[ωB97M-V/C-PCM//B3LYP-D4] wet-etch step in which aqueous OH⁻ breaks the Si-Sn bond of the SiGeSn cluster model SiF3-SnH3, 3 extra explicit H2O, [etchant] = 1 M, associative pathway (remark: this method missed its lab check; rough, as its top isn't a saddle): largest free energy barrier at 25 °C measured from the reactants or any preceding minimum = 40.5 kJ mol⁻¹, log10 k (Eyring, per bond, k in s⁻¹, 25 °C, 1 M etchant) = 5.7
[HSE06 on r²SCAN geometries] low-density amorphous InGaZnO4 (5.53 g/cm³), Zn atom (bonded to 4 O at 1.86 to 2.04 Å), non-defective cell, melt-quench realization 8 (remark: such values missed their lab check; a learned potential made the glass): QCC C_Q for Zn-67 = -28.7 MHz
[r²SCAN+rVV10] clean GaAs(110), reaction Sb (adatom) + As (top layer) → Sb (top layer) + As (adatom) (an adatom's exchange into the top layer), 1.35 nm² cell (remark: not checked against measurements): reaction energy = 0.52 eV
[LAK on r²SCAN geometries] amorphous multicomponent oxide with In, Ga and Zn cations in a mole ratio of 1:1:4, O atom (bonded to 2 In, 1 Ga and 1 Zn; 2.59 Å from the defect) at interstitial H (charge +1; as a hydroxyl; nearest metals Zn at 2.4 Å, Zn at 2.4 Å, Zn at 2.5 Å, Zn at 2.7 Å and Zn at 2.8 Å) (remark: such values missed their lab check; a learned potential made the glass): ¹⁷O quadrupole coupling C_Q (eQV_zz/h) = -2.22 MHz
[RPBE//r²SCAN+rVV10] HfF4 (100) surface, reaction Hf(HCOO)3* + F* + HCOOH(g) → Hf(HCOO)4* + HF(g) at a top Hf atom (originally bonded to 6 F), lateral cell area of 1.52 nm² (remark: not checked against measurements; a state may be metastable): ΔE of ligand uptake = 1.35 eV
[PBE0-D3(BJ)/SMD//B3LYP-D4] aqueous scission of the silicon–oxygen bond in Si(OH)3-OSiH3 (a molecular model for SiO2) by H3PO4 in the presence of H3O⁺, 3 additional explicit water molecules, 1 M preassociated etchant, associative pathway (remark: this method missed its lab check; the change with temperature is unreliable; a lower path may exist): log10 of the pseudo-first-order Eyring rate constant per bond in s⁻¹ at 80 °C and 1 mol/L preassociated etchant = 1.3, log10 of the pseudo-first-order Eyring rate constant per bond in s⁻¹ at 160 °C and 1 mol/L preassociated etchant = 1.5
[r2SCAN meta-GGA] Sn-doped GaAs (F-43m, 6.9×10²⁰ cm⁻³, 3.12% of Ga sites substituted), r2SCAN cell size and shape kept as before doping, periodically spaced neutral dopants, local point group -43m (remark: not checked against measurements): mean Sn nearest-neighbour bond length = 2.605 Å, Sn displacement from the substitutional site = 0.00 Å, average first-nearest-neighbor (1NN) distance at the host site prior to substitution = 2.454 Å
[PBE0-D3(BJ)] gaseous [GaMe2Br]2: dipole moment = 0.01 D, E(HOMO) = -7.54 eV, calculated HOMO-LUMO energy gap = 7.03 eV, ZPE = 385.1 kJ mol⁻¹, standard absolute molar entropy, 298 K = 548 J/(mol K), harmonic wavenumber of the most intense infrared absorption = 782 cm^-1
[r2SCAN meta-GGA] additional K atom dissolved in a-SiC:H (42% H), q = +1, average of the lowest-energy sites of the cells (remark: this method missed its lab check; the glass is a bond-switching model): distance between K and the closest atom = 2.43 Å
[PBE0-D3(BJ)//ωB97X-D3(BJ)] the product complex of the gas-phase protolysis Ir(CH2CHCH2)(CO)3 + N2H4 → Ir(NH2NH)(CO)3 + CH3CHCH2, singlet (remark: not checked against measurements): H_rel (298 K, separated reactants as zero) = -2.4 kJ mol⁻¹
[HSE06 hybrid DFT] Al on Si's site with added H near the interface of nitrided SiO2 on the polar faces of 4H-SiC, 3.1 Å into the 4H-SiC from interface 1, the Si face, (0001), of 4H-SiC against nitrided SiO2 (remark: one site in one model; shallow levels aren't counted): energetically favored charge state across the whole 4H-SiC bandgap = 0.00 e
[PBE0-D3(BJ)/SMD//B3LYP-D4 with 12 explicit outer waters] the aqueous equilibrium [Si(C2HO4)(OH)3(H2O)] + C2H2O4 ⇌ [Si(C2O4)2(H2O)2] + 2 H2O, ligand, in any protonation state: oxalate (remark: not checked against measurements, and ωB97M-V/SMD's mean absolute error on binding constants is 1.8 log units): log Keq at 25 °C = 9.6
[r²SCAN molecular dynamics] bare W(110), one impact of a neutral 50 eV Ar atom, incident along the normal, aimed at a point 0.1 Å from the highest W atom, on a line that passes 0.10 Å from W at the top and 1.48 Å from W 2.1 Å below the top, slab at 0 K, depths below the host's highest atom, negative above it (remark: one trajectory, not a mean): kinetic energy of the projectile at t = 27.1 fs = 17.56 eV, kinetic energy of the projectile at t = 33.6 fs = 23.14 eV, kinetic energy of the projectile at t = 39.7 fs = 23.73 eV, kinetic energy of the projectile at t = 45.8 fs = 23.85 eV, kinetic energy of the projectile at t = 51.8 fs = 23.85 eV
[ωB97M-V//ωB97X-D3(BJ)] gaseous HfCl3(NC4H8), name: trichloro(pyrrolidino)hafnium: N 2p character of the orbital vacated on vertical ionization = 63 %, H 1s character of the orbital vacated on vertical ionization = 11 %, Hf 5d character of the orbital vacated on vertical ionization = 9 %, C 2p character of the orbital vacated on vertical ionization = 7 %, Cl 3p character of the orbital vacated on vertical ionization = 6 %, √⟨r²⟩ of the orbital emptied upon vertical ionization = 1.7 Å
[r²SCAN+rVV10] Gd impurity replacing Hf at the 180° DW on (100) in the polar o-phase (Pca2_1) of HfO2, tetragonal mode in phase across the wall, in-register polar layers, -1 charge state, defect position (0, 0, 0) in nonpolar parent cell units, one defect every 51 Å² of wall (remark: not checked against measurements; the fixed cell favours places midway through a step; uncorrected for its images' field, which can attract the wall): defect binding energy at the domain wall, where positive values favor binding = 0.099 eV
[harmonic transition-state theory on rev-vdW-DF2] reaction Ir(cod)* → Ir* + cod* on Al/Ir-terminated IrAl(110), cod: 1,5-cyclooctadiene (remark: this method missed its lab check on barriers; a much lower path may exist; DFT didn't follow the whole path): base-10 logarithm of the forward reaction rate constant in s⁻¹ at 200 °C = -13.4, base-10 logarithm of the forward reaction rate constant in s⁻¹ at 300 °C = -8.9, base-10 logarithm of the forward reaction rate constant in s⁻¹ at 400 °C = -5.7, log10 of the reverse reaction rate per site in s⁻¹ at unit coverages and 300 °C = 3.1